{"compound": "amorphous SiO₂ surface carrying 4.1 × 10¹⁴ OH/cm²", "system": "band of the symmetric C-H stretch of CH3 bonded to O (3 modes per cell) at the reacting site after the step O-H* + Si(nPr)(OMe)3 → O-Si(OMe)3* + C3H8, 1.5 nm² cell", "method": "PBEsol", "remark": "such values missed their lab check in r2SCAN+rVV10; one small patch, and a learned potential made the glass; the product may have lower forms", "harmonic wavenumber (intensity-weighted mean) [cm-1]": 2938}
{"compound": "adsorbate-free W(110)", "system": "band of the umbrella of CH3 bonded to Si (one mode per cell) at the reacting site after the step SiMe3(NMe2) → SiMe3* + NMe2*, 1.1 nm² cell", "method": "r²SCAN+rVV10", "remark": "such values missed their lab check in r2SCAN+rVV10; the product may have lower forms", "harmonic wavenumber [cm-1]": 1229, "harmonic wavenumber with D in place of H [cm-1]": 961}
{"compound": "(001) facet of monoclinic HfO₂ hydroxylated to 7.6 bridging OH sites per nm²", "system": "band of the antisymmetric Hf-O stretch of OH bonded to two Hf (mixed with the symmetric Hf-O stretch of OH bonded to two Hf; 2 modes per cell) at the reacting site before the step O-H* + HfCl4 → O-HfCl3* + HCl, 1.1 nm² cell", "method": "rev-vdW-DF2", "remark": "such values missed their lab check in r2SCAN+rVV10; less sure, as it couples to atoms that were held", "harmonic wavenumber (intensity-weighted mean) [cm-1]": 509}
{"compound": "β-Si3N4(0001) with 6.0 NH2 and 6.0 NH per nm²", "system": "band of the rock of CH3 bonded to N (the higher in wavenumber of 2 such; 3 modes per cell) at the reacting site after the step N-H* + Hf(NMe2)4 → N-Hf(NMe2)3* + HNMe2, 1.5 nm² cell", "method": "PBEsol", "remark": "such values missed their lab check in r2SCAN+rVV10; the product may have lower forms", "harmonic wavenumber (intensity-weighted mean) [cm-1]": 1211}
{"compound": "(2×2)-O/Ir(111), 0.25 ML in fcc hollow sites", "system": "band of the C-C stretch of CH bonded to two C and Ru (the lower in wavenumber of 2 such; 2 modes per cell) at the reacting site after the step RuCp2 → C10H9Ru* + H* (RuCp2 dissociates at a C-H bond of a ring), 1.0 nm² cell", "method": "PBEsol", "remark": "such values missed their lab check in r2SCAN+rVV10; the product may have lower forms", "harmonic wavenumber (intensity-weighted mean) [cm-1]": 1120}
{"compound": "hydroxylated alpha-Al₂O₃ (0001) carrying 15.3 × 10¹⁴ bridging OH/cm²", "system": "band of the bend of OH bonded to two Al (the 3rd highest in wavenumber of 4 such; one mode per cell) at the reacting site after the step O-H* + MoF6 → O-MoF5* + HF, 1.4 nm² cell", "method": "rev-vdW-DF2", "remark": "such values missed their lab check in r2SCAN+rVV10; the product may have lower forms", "harmonic wavenumber [cm-1]": 780}
{"compound": "alpha-GaN", "system": "interstitial F atom next to an interstitial F atom, charge -1, Cs symmetry, local vibrational mode: the 2nd highest of 4 found about its light atoms, shared by the defect's F and F, in a phonon gap", "method": "RPBE at r²SCAN's lattice", "remark": "its lab check passed, but had no case like this", "harmonic wavenumber [cm-1]": 453}
{"compound": "amorphous InGaZnO₄ surface carrying 6.9 × 10¹⁴ OH/cm²", "system": "band of the symmetric Zr-O stretch of OH bonded to In and Zr (one mode per cell) at the reacting site after the step O-ZrCl3* + H2O → O-ZrCl2(OH)* + HCl (earlier: ZrCl4 binds at O-H and loses Cl as HCl), 1.2 nm² cell", "method": "rev-vdW-DF2", "remark": "such values missed their lab check in r2SCAN+rVV10; one small patch, and a learned potential made the glass; other bonds also changed, which the equation doesn't show; the product may have lower forms; less sure, as it couples to atoms that were held", "harmonic wavenumber [cm-1]": 532}